Calculated properties

* Au in Fm-3m, (111) cleavage through a layer of substitutional Sn on Au sites, 3.39 Sn atoms/nm² (1 per 4 primitive in-plane cells), charge-neutral supercell, cleavage plane between atomic layers 2.38 Å apart, Sn in the crystal prior to cleavage: DFT (r2SCAN) (remark: estimated from the stress that remains) expansion normal to the sheet 0.12 Å